Compound & Space group & System & Functional & Remark & Result \\
\hline
a (110) superlattice of perovskite SrTiO3 and CaTiO3 & - & 1 and 1 cation planes in turn, stress-free, space group P42mc & r2SCAN+rVV10 & not checked against measurements & average distance from Sr to its bonded neighbors 2.665 Å; minimum bond length around Sr 2.477 Å; effective number of neighbours coordinating strontium 10.3; greatest distance of any Sr atom from its ideal site 0.18 Å; average distance from Ca to its bonded neighbors 2.486 Å; minimum bond length around Ca 2.351 Å \\
Ru(tmm)(CO)2 adsorbed on Ru(0001) & - & tmm: trimethylenemethane & rev-vdW-DF2 & - & maximum C–O bond distance in the adsorbate 1.19 Å \\
Sn-substituted perovskite CaTiO$_3$ (7 Sn on Ti sites per 8 formula units) & - & one quasi-random supercell, stress: none, space group: P$\bar{1}$, pseudocubic axes: a ≤ b ≤ c & DFT (PBEsol) & the same calculation in PBEsol on the r2SCAN+rVV10 structure missed its lab check & optical dielectric constant along the a axis 4.51; high-frequency dielectric constant along b 4.56; ε$_∞$ (E ∥ c) 4.54 \\
the gas-phase dissociative ionization e⁻ + SiEt3 → SiEt2⁺ + C2H5 + 2 e⁻ & - & - & B2GP-PLYP-D3(BJ)//ωB97X-D3(BJ) & not checked against measurements & thermodynamic threshold energy at 0 K 9.98 eV \\
otherwise hydrogen-covered In$_{0.5}$Ga$_{0.5}$P(001)-(2×2) surface & - & reaction CH3* → CH3(g) (desorption of a radical) at a surface P atom, one H on each dimer, a neighbouring P bears H, 1.28 nm² cell & RPBE//r2SCAN+rVV10 & not checked against measurements; one random arrangement of the alloy & reaction energy for desorption 2.73 eV \\
reaction VCl$_3$(SH)⁺(g) → VCl$_2$(SH)⁺(g) + Cl(g) & - & - & ωB97M-V//ωB97X-D3(BJ) & not checked against measurements; the double hybrid and the other functionals disagree; unsure, as CCSD(T) disagrees & reaction energy for dissociation at 0 K 2.85 eV \\
amorphous WN with one W atom replaced by Ge & - & mean value over the sites sampled & r2SCAN meta-GGA & not checked against measurements; a learned potential made the glass & E$_{sub}$ with μ_Ge and μ_W set to the bulk elements 1.77 eV \\
TiN(111) surface with 1 ML of F at the lattice positions of the next N layer & - & reaction F* + H2 → H* + HF, lateral cell area: 0.93 nm² & rev-vdW-DF2//r2SCAN+rVV10 & not checked against measurements; the gaseous product is hardly bound there & reaction energy from the separated reactants to the adsorbed products 1.79 eV \\
monoclinic ZnGaInO$_4$ & P2/m & complex of Si replacing Ga and a Zn-site vacancy, Ga and Zn ordered in rows, charge 0, spin 1/2, about C1 symmetry, nucleus: Si with 4 O at 1.62 to 1.68 Å, part of the defect, 5.26 Å from the atom with the most spin & r2SCAN on HSE06 geometries & this charge is never the stable one; the isotropic part lacks core polarization & A$_{iso}$(²⁹Si) 0.03 MHz; ²⁹Si dipolar hyperfine coupling T (A∥ = a$_{iso}$ + 2T) -0.11 MHz \\
pyrrole adsorbed on bare NiSi(010), in the setting Pnma, whose b is the shortest axis & - & undissociated, 0.89 molecules/nm² & rev-vdW-DF2 & not checked against measurements; the thin slab distorts; the surface is metastable, as it has a lower form & adsorbate binding energy E$_b$ (more negative = stronger binding) -1.50 eV \\
gaseous thiophene & - & C atom (bonded to H, C and S; one of 2 alike), molecule in vacuo & r2SCAN ΔSCF on r2SCAN+rVV10 geometries & - & C 1s core-electron binding energy (CEBE) relative to vacuum after calibration to a single measured line 290.72 eV; C 1s CLS relative to C coordinated to 4 H in an isolated CH$_4$ molecule -0.12 eV; C 1s BE shift, initial-state part (reference: C bonded to 4 H in gas-phase CH$_4$) 1.34 eV; screening term in ΔE$_B$(C 1s) relative to C bound to 4 H in CH$_4$(g) -1.46 eV \\
an isolated pair of neutral As and Re atoms & - & lowest electronic state found, relative to the separate atoms & scalar-relativistic ωB97M-V & not checked against measurements; lacks spin-orbit coupling, which matters here & interatomic potential energy U(r) at r = 1 Å 189.6 eV; interatomic potential energy U(r) at r = 1.1 Å 120.1 eV; interatomic potential energy U(r) at r = 1.2 Å 77.19 eV; interatomic potential energy U(r) at r = 1.3 Å 49.32 eV; interatomic potential energy U(r) at r = 1.4 Å 30.64 eV; interatomic potential energy U(r) at r = 1.5 Å 17.93 eV \\
Al3Ti & I4/mmm & Ti on Al's site paired with one Al vacancy, D022 structure & PBEsol + transition-state theory with r2SCAN vibrations & the same calculation in r2SCAN missed its lab check on diffusion in compounds; its lowest form is Ti vacancy plus 2 × Ti on Al's site & log10 D$_d$ ∥ c (defect diffusivity in cm²/s, T = 300 °C) -17.7 \\
reaction Mo(N(CH3)2)4* → Mo(N(CH3)2)3* + N(CH3)2* on Mo(110) precovered with 11.4 O per nm² & - & simulation cell of 1.75 nm² in the surface plane & r2SCAN+rVV10//rev-vdW-DF2 & the same calculation in rev-vdW-DF2 missed its lab check on clean surfaces' barriers; the layer has a lower arrangement that the search missed; the saddle has no imaginary mode on a rigid slab; the layer rearranges into a higher form than its reference, and a lower one may exist; getting through the layer probably has a higher barrier & transition-state level on the energy profile, with the gas-phase reactant as zero -2.32 eV \\
product complex of the gas-phase ligand exchange Co(tmeda)Cl2 + AlH3 → CoH(tmeda)Cl + AlH2Cl & - & quartet; tmeda: tetramethylethylenediamine & ωB97X-D3(BJ) & - & ΔS(298 K, 1 bar) relative to separated reactants -153.6 J/(mol K); additional inter-reactant Co–Al bond distance 2.52 Å; Co-Al Mayer bond order (extra bond between the reactants) 0.42; additional inter-reactant Co–H bond distance 1.87 Å; Co-H Mayer bond order (extra bond between the reactants) 0.28; overall charge on the first reactant's atoms by Hirshfeld (stockholder) partitioning 0.08 e \\
Ca$_3$Ti$_2$O$_7$ in the Ruddlesden-Popper structure & - & (001) film at 0% biaxial strain, space group Cmc21, the ideal Ruddlesden-Popper cell's axes a ≤ b & DFT-LDA & not checked against measurements; the cell is polar, so this may be a frozen ferroelectric's response & P$_{ion}$ (formal charges) 11.9 μC/cm2 \\
RuSi & Pm-3m & - & r2SCAN meta-GGA & not checked against measurements & bulk Sharvin conductance per unit area in the [1$\bar{2}$1] direction at 300 K 0.434 ×10¹⁵ S/m² \\
Si$_{32}$P$_4$O$_{74}$ model of phosphosilicate glass with one phosphorus atom per eight silicon atoms & - & reaction Si-O + NH3 → Si-NH2 + H-O of one molecule with one Si-O bond, cleavage of one 1.65 Å bond chosen for a low-lying transition state, between an attacked Si bonded to 4 O and a leaving O bonded to 1 P and 1 Si with a bond angle of 153° & r2SCAN+rVV10 & barely checked against measurements; the glass is a bond-switching model; probably about 0.2 eV too low, to judge by coupled cluster on molecules; the highest of 2 saddles & saddle-point energy (isolated molecule + pristine glass taken as zero) 0.43 eV; barrier height from the molecule's lowest-energy configuration adjacent to the bond 1.04 eV \\
(10$\bar{1}$4) NiCl$_2$ & - & reaction Ni(NH2)* + Cl* → Ni vacancy + NiCl(NH2)(g) at a top Ni atom (originally bonded to 5 Cl), lateral cell area of 1.44 nm² & rev-vdW-DF2//r2SCAN+rVV10 & not checked against measurements; its electronic state is in doubt & ΔE$_{des}$ of the etch product 2.96 eV \\
aqueous-phase C$_6$H$_9$NO$_6$ & - & singlet, protonated at amine N and carboxyl O ×2; ligand, in any protonation state: nitrilotriacetate & ωB97M-V/SMD//B3LYP-D4 with no outer waters & - & IAO charge on the most negative donor atom -0.74 e; IAO charge on the most positive H 0.440 e \\
gaseous Ni(PF3)2 & - & name: bis(trifluorophosphine)nickel & ωB97M-V//ωB97X-D3(BJ) & - & energy of the relaxed cation relative to the cation at the neutral geometry -0.94 eV; ΔE for anion relaxation from the neutral equilibrium structure -0.27 eV \\
SiO$_2$(101) (α-cristobalite, 4.9 F/nm²) & - & etch step (*O)3SiF + HF(g) + NH3(g) → (*O)2SiF2 + *OH + NH3(g) (HF breaking the Si-O back bond, with NH3 as the proton's relay), periodic slab with a lateral area of 1.63 nm² & r2SCAN+rVV10 & the saddle covers only a later part of the step; so low a frequency is only rough & lower bound for the imaginary wavenumber at the transition state 124 cm⁻¹ \\
an extra C atom in amorphous TiSi & - & in one cell, at the highest saddle of the easiest endless path, with nearby atoms Si 1.89, Ti 1.99, Ti 2.00, Ti 2.08 Å away, without zero-point energy & RPBE on rescaled r2SCAN geometries & not checked against measurements; for H in metallic glasses such barriers are mostly above the measured ones; a learned potential made the glass & activation energy of permeation (per atom, from diamond) 1.48 eV; activation energy for diffusion Q$_d$ 2.00 eV \\
Sr-Ti co-doped wurtzite GaN with 8.33% Sr and 8.33% Ti on the cation sites & - & stress-free, one Ga$_{40}$Sr$_4$Ti$_4$N$_{48}$ SQS, homogeneous ferroelectric reversal along the path through the layered-hexagonal nonpolar reference & r2SCAN meta-GGA & the same calculation in r2SCAN+rVV10 missed its lab check; real films switch at far lower fields & intrinsic coercive field from max. dE/dP along the path, forward switching 37.0 MV/cm; backward-switching intrinsic E$_c$, from the steepest gradient of the energy–polarization path 37.1 MV/cm \\